{"compound": "HfZrO4 (HZO)", "space_group": "P21", "system": "substitutional potassium impurity at the zirconium site (K(Zr)), ordered alloy", "method": "DD-RSH-CAM", "remark": "a charge may not be stable", "emission width at 300 K (electron capture at charge -2) [eV]": 0.84}
{"compound": "Mg3CdTe4 (magnesium cadmium telluride)", "space_group": "P-43m", "system": "interstitial cobalt atom (Co(i)), ordered alloy", "method": "DFT-HSE06", "remark": "a lower state may be missing; this method missed its lab check on levels", "emission width at 300 K (electron capture at charge +2) [eV]": 0.31}